First-principles data

GGA-PBEsol predicts that ordered Hg0.25Mg0.75S (space group P-4m2) has a C13 of 52.25 GPa, a C33 of 66.36 GPa, a C44 of 26.27 GPa, a Hill-averaged Poisson ratio of 0.366, a polycrystalline longitudinal elastic wave velocity v_l of 4.770 km/s and a transverse sound velocity v_t of the polycrystalline aggregate of 2.196 km/s. vdW-DF-C09 gives CdNi2Pt3 (space group P4/mmm) a total magnetic moment per atom of 0.3 μB/atom.